When NiRh2Pt (space group I-4m2) is calculated with r2SCAN, the volume-specific absorption cross-section σ<sub>abs</sub>/V of a small sphere in H₂O (400–700 nm) is 8.6 μm²/μm³ and the volume-specific absorption cross-section σ<sub>abs</sub>/V of a small sphere in H₂O (700–1350 nm) is 1.9 μm²/μm³.
When ZnPt<sub>7</sub>Ca<sub>2</sub>P<sub>3</sub> (space group I-4m2, No. 119) is calculated with r2SCAN, the volume-specific absorption cross-section σ<sub>abs</sub>/V of a small sphere in H₂O (400–700 nm) is 17 μm²/μm³ and the volume-specific absorption cross-section σ<sub>abs</sub>/V of a small sphere in H₂O (700–1350 nm) is 3.2 μm²/μm³.
We ran r2SCAN on Rh<sub>2</sub>SrB<sub>2</sub>N (space group I4/mmm, No. 139) and found that its volume-specific absorption cross-section σ<sub>abs</sub>/V of a small sphere in H₂O (400–700 nm) is 18 μm²/μm³ and its volume-specific absorption cross-section σ<sub>abs</sub>/V of a small sphere in H₂O (700–1350 nm) is 6.9 μm²/μm³.
When AlGaLa (space group Pnma, No. 62) is calculated with r2SCAN, the volume-specific absorption cross-section σ<sub>abs</sub>/V of a small sphere in H₂O (400–700 nm) is 12 μm²/μm³ and the volume-specific absorption cross-section σ<sub>abs</sub>/V of a small sphere in H₂O (700–1350 nm) is 4.4 μm²/μm³.
When MgHf3Ru4 (space group P4/mmm) is calculated with r2SCAN, the volume-specific absorption cross-section σ<sub>abs</sub>/V of a small sphere in H₂O (400–700 nm) is 11 μm²/μm³ and the volume-specific absorption cross-section σ<sub>abs</sub>/V of a small sphere in H₂O (700–1350 nm) is 7.7 μm²/μm³.
When La<sub>3</sub>As<sub>2</sub>Te (space group Immm, No. 71) is calculated with r2SCAN+rVV10, the volume-specific absorption cross-section σ<sub>abs</sub>/V of a small sphere in H₂O (400–700 nm) is 8.6 μm²/μm³ and the volume-specific absorption cross-section σ<sub>abs</sub>/V of a small sphere in H₂O (700–1350 nm) is 11 μm²/μm³.
When Ni<sub>2</sub>ScCaP<sub>2</sub> (space group P-3m1, No. 164) is calculated with r2SCAN, the volume-specific absorption cross-section σ<sub>abs</sub>/V of a small sphere in H₂O (400–700 nm) is 23 μm²/μm³ and the volume-specific absorption cross-section σ<sub>abs</sub>/V of a small sphere in H₂O (700–1350 nm) is 7.7 μm²/μm³.
When IrCo<sub>2</sub>MgC (space group P4/mmm, No. 123) is calculated with r2SCAN, the volume-specific absorption cross-section σ<sub>abs</sub>/V of a small sphere in H₂O (400–700 nm) is 18 μm²/μm³ and the volume-specific absorption cross-section σ<sub>abs</sub>/V of a small sphere in H₂O (700–1350 nm) is 3.9 μm²/μm³.
When Ag<sub>2</sub>Pd<sub>6</sub>BAs (space group R-3, No. 148) is calculated with r2SCAN, the volume-specific absorption cross-section σ<sub>abs</sub>/V of a small sphere in H₂O (400–700 nm) is 16 μm²/μm³ and the volume-specific absorption cross-section σ<sub>abs</sub>/V of a small sphere in H₂O (700–1350 nm) is 5.2 μm²/μm³.
When Al<sub>2</sub>PdNi<sub>3</sub>Ti<sub>2</sub> (space group P-4m2, No. 115) is calculated with r2SCAN, the volume-specific absorption cross-section σ<sub>abs</sub>/V of a small sphere in H₂O (400–700 nm) is 11 μm²/μm³ and the volume-specific absorption cross-section σ<sub>abs</sub>/V of a small sphere in H₂O (700–1350 nm) is 7.4 μm²/μm³.
When L12 Sn<sub>3</sub>La (space group Pm-3m, No. 221) is calculated with r2SCAN, the volume-specific absorption cross-section σ<sub>abs</sub>/V of a small sphere in H₂O (400–700 nm) is 13 μm²/μm³ and the volume-specific absorption cross-section σ<sub>abs</sub>/V of a small sphere in H₂O (700–1350 nm) is 3.0 μm²/μm³.
We ran r2SCAN on Au2Zn2Al (space group Pmmn) and found that its volume-specific absorption cross-section σ<sub>abs</sub>/V of a small sphere in H₂O (400–700 nm) is 21 μm²/μm³ and its volume-specific absorption cross-section σ<sub>abs</sub>/V of a small sphere in H₂O (700–1350 nm) is 1.7 μm²/μm³.